{"compound": "InGaAlP3", "space_group": "Imm2", "method": "PBE0@PBE", "theoretical direct band gap [eV]": 2.777}
{"compound": "Nb2TaSb3", "space_group": "Cm, monoclinic", "method": "PET-OMat-S+D3(BJ) (machine-learned potential)", "E_f [eV/atom]": -0.1}
{"compound": "ReCrSr2O6", "space_group": "Fm-3m, cubic", "method": "LDA (VWN)", "remark": "doubtful", "density of states N(E) averaged over approximately EF ± 0.2 eV [states/eV per atom]": 0.241, "DOS spin polarization near EF [%]": -97.71, "largest on-site spin moment [μB]": 1.983}
{"compound": "CrMo7N8", "space_group": "P3m1, trigonal", "system": "+1.2% (0001) biaxial strain", "method": "WC", "remark": "doubtful: the average over energy may be far from the value at the Fermi level itself, and can even change the other way", "density of states N(E) averaged over approximately EF ± 0.4 eV [states/eV per atom]": 0.428}
{"compound": "PbCuPd2", "space_group": "P-6m2, hexagonal", "system": "P = 4 GPa", "method": "PBE", "theoretical Eg [eV]": 0.0}
{"compound": "MoW2", "space_group": "P-3m1, trigonal", "system": "+1.5% (0001) biaxial strain", "method": "PBEsol", "softest optical mode frequency at q = 0 (negative if unstable) [cm-1]": 151.2}
{"compound": "Ge3N4", "space_group": "I-43d", "method": "LDA", "E_f [eV/atom]": -0.3, "measured": "Ge3N4 (phase not stated): formation enthalpy -68.2 kJ/mol (298 K)"}
{"compound": "In2GaAlS6", "space_group": "P-6m2", "method": "r2SCAN", "theoretical Eg [eV]": 0.8}